Simulation summary

With DFT (r2SCAN), we obtain for PtPdTi4 [P4/mmm] a plasma frequency of 4.74 eV, a rms Fermi velocity of 5.05 ×10⁵ m/s, a resistivity times mean free path of 11.3 ×10⁻¹⁶ Ω m², a lowest plasma frequency of 3.63 eV, a highest plasma frequency of 5.21 eV and a resistivity times mean free path along best axis of 9.54 ×10⁻¹⁶ Ω m².

With DFT (r2SCAN), we obtain for YPtSn3 [I4mm] a plasma frequency of 4.08 eV, a rms Fermi velocity of 8.37 ×10⁵ m/s, a resistivity times mean free path of 25.1 ×10⁻¹⁶ Ω m², a lowest plasma frequency of 2.33 eV, a highest plasma frequency of 4.72 eV and a resistivity times mean free path along best axis of 18.9 ×10⁻¹⁶ Ω m².